DFT results

PET-OMat-S (machine-learned potential) run on Tl5BiSe4 (010) in C2/m, 4.3-Å-thick slab finished: surface energy = 0.1 J m-2
PBEsol run on VIr8 in I4/mmm, neutral Ir vacancy (next to 10 Ir and 2 V), 27-atom cell, V-rich finished: ΔE_f = 2.4 eV
PBEsol run on PtNi6Ge in P-6m2, neutral H interstitial, 24-atom supercell (remark: doubtful) finished: cell spin magnetic moment = 3.64 Bohr magnetons
HSE06 run on Ba2Pd6GaAl (11-20) in R-3, 10.0-Å-thick slab finished: electron work function = 3.5 eV
MACE-MPA-0 (machine-learned potential) run on Ni9Hf4Ti5 in P31m finished: Hill shear modulus = 29.59 GPa, aggregate Young's modulus Y (VRH) = 82.63 GPa, c11 = 170.6 GPa, c12 = 117.5 GPa, c13 = 112.3 GPa, c33 = 171.4 GPa
PBEsol+D3(BJ) run on Al3B4N7 in R3m, C-for-N substitution (site 5 of 7), 4.76% C doping finished: cell spin magnetic moment = 0.921 Bohr magnetons, largest local magnetic moment (spin contribution) = 0.274 Bohr magnetons
PET-MAD-S 1.6 (machine-learned potential) run on ScPdIn2 in C2/m finished: bulk elastic modulus = 71 GPa
r2SCAN run on YRuSi (010) in Pnma, 6.4-Å-thick slab finished: calculated E_g = 0.0 eV
HSE06 run on Pd6AuSb2 in C2/m, neutral Sb vacancy, supercell size: 36 atoms, reference: pure elements (remark: doubtful: it includes the strain energy of another functional's geometry) finished: ΔE_f = 2.5 eV
r2SCAN run on V7Rh in Im-3m, neutral vanadium vacancy (next to 2 Rh and 6 V), 32-site supercell, μ_Rh at the Rh-rich limit finished: ΔE_f = 2.8 eV
PBEsol run on Li2UN2 in P-3m1, (11-20) surface, 5.2 Å film finished: DOS within ~0.2 eV of E_F = 0.890 states/eV per atom, spin polarization near the Fermi level = 79.39 %, largest local magnetic moment (spin contribution) = 0.765 Bohr magnetons
HSE06 run on InAl3P4 in R3m, Cd substituting for In, 1 in 4 (remark: doubtful) finished: calculated largest E_g near the Fermi energy = 1.537 eV, cell spin magnetic moment = 0.000 Bohr magnetons, largest local magnetic moment (spin contribution) = 0.000 Bohr magnetons
PBE0 run on Al4NP2As in Cm, neutral N on the As site, 32-atom supercell finished: calculated largest E_g near the Fermi energy = 1.637 eV, calculated HOMO-LUMO energy gap ΔE_HL = 1.637 eV
BEEF-vdW run on Nb3GaC2 in P63/mmc, Si-for-Ga substitution, 1-in-8 replacement finished: DOS within ~0.4 eV of E_F = 0.326 states/eV per atom
HSE06 run on Pd7SnGe2 in I4/mmm (remark: doubtful: it includes the strain energy of another functional's geometry) finished: E_f = -0.7 eV per atom
PBEsol+DMFT run on Cu2OCl2 in Fddd finished: largest long-lived d-shell local moment in the paramagnetic state = 0.829 Bohr magnetons, instantaneous d-shell moment (maximum over sites) = 0.922 Bohr magnetons
PBEsol run on Hf2CSb in P63/mmc, (11-20) surface, 5.1 Å film finished: electron work function = 4.0 eV
r2SCAN run on HP2-silicon disulfide in P21/c, Li-for-Si substitution (site 2 of 3), 1-in-12 replacement finished: doped-site bond distance d_avg, averaged over the 4 nearest neighbours = 2.501 Å, change in cell volume per atom = 2.522 %
WC run on Ca2BN2F (001) in Pnma, 9.9-Å-thick slab (remark: doubtful: it includes the strain energy of another functional's geometry) finished: surface energy = 0.9 J m-2
r²SCAN+SOC run on infinite-layer SrCuO2, Ca-for-Sr substitution, 1-in-8 replacement finished: energy of substitution = -0.2 eV
HISS run on SrPd4Si4 in I4/m finished: DOS within ~0.2 eV of E_F = 0.095 states/eV per atom
PBEsol run on Tl5Te2Br in I4/mcm, neutral Br vacancy, 32-atom supercell (remark: doubtful) finished: cell spin magnetic moment = 0.219 Bohr magnetons, largest local magnetic moment (spin contribution) = 0.010 Bohr magnetons
PBEsol run on GaAl5As5Sb in P3m1 finished: calculated HOMO-LUMO energy gap ΔE_HL = 0.162 eV
PBEsol run on Zr4NbPd3 (110) in P4/mmm, 7.2-Å-thick slab finished: calculated E_g = 0.0 eV
HSE06+D3 run on Re2SSe3 in P-1, sheet, 1 layer finished: calculated E_g = 2.0 eV
r²SCAN+D3(BJ) run on Pb2CGe in R3m finished: DOS within ~0.2 eV of E_F = 0.225 states/eV per atom, mean Fermi velocity ⟨v_F⟩ = 5.654 10⁵ m/s
PBEsol run on RbKMn2F6 in I-42m (remark: not the ground state) finished: volume per atom = 15 Å3/atom
HSE06 run on Ba2TaO4 in I4/mmm finished: DOS within ~0.2 eV of E_F = 0.251 states/eV per atom
HSE06 run on YGe (100) in Pnma, 3.9-Å-thick slab finished: electron work function = 2.7 eV
HSE06 run on B5P2AsSb2 in Imm2, Si substituting for Sb (site 1 of 2), 1 in 10 finished: calculated largest E_g near the Fermi energy = 0.975 eV, calculated HOMO-LUMO energy gap ΔE_HL = 0.000 eV
PET-OMat-S (machine-learned potential) run on ScTiAl6 in P4/mmm, neutral Sc-on-Al antisite (next to 8 Al and 4 Ti), 32-atom cell, from the pure elements finished: ΔE_f = 0.3 eV
HSE06 run on D022 MoNi3 (100), 5.3-Å-thick slab finished: DOS within ~0.2 eV of E_F = 0.600 states/eV per atom